Calculated properties

Within r²SCAN on r²SCAN+rVV10 geometries, a surface O atom (bonded to H, and to Si of the adsorbate; donating an H bond to O; 0.9 Å below the adsorbate-free surface's top heavy atom) beside reacted SiCl2 (turned into Cl2HOSi (with OH from the slab, on Al)) on amorphous Al2O3 bearing 7.2 OH groups per square nanometer (adsorbate coverage of 0.90 per nm²) (remark: one small patch, and a learned potential made the glass; the surface is metastable, as it has a lower form; other products may be lower) is found to have an atoms-in-molecules (AIM) charge on O in the ground state of -1.48 e and a final-state partial charge on O from Bader analysis, including the charge of the core hole of -0.89 e.
Within r²SCAN on r²SCAN+rVV10 geometries, a surface O atom (bonded to H and Si, and to Si of the adsorbate; donating an H bond to O; level with the adsorbate-free surface's top heavy atom) beside intact adsorbed SiCl2 on hydroxylated α-cristobalite SiO2(101) (single silanols, 4.9 OH/nm²) (adsorbate coverage of 0.61 per nm²) (remark: at best metastable, as a reacted form is lower) is found to have an atoms-in-molecules (AIM) charge on O in the ground state of -1.55 e and a final-state partial charge on O from Bader analysis, including the charge of the core hole of -0.96 e.
Within r²SCAN on r²SCAN+rVV10 geometries, an O atom (in Cl3MoO; bonded to Mo) of the adsorbed product of the step O-H* + MoOCl4 → O-MoOCl3* + HCl on hydroxylated monoclinic HfO2(-111), with 2.3 terminal OH and 2.3 bridging OH per nm² (coverage 0.76 per nm²) (remark: the product may have lower forms) is found to have an atoms-in-molecules (AIM) charge on O in the ground state of -0.72 e.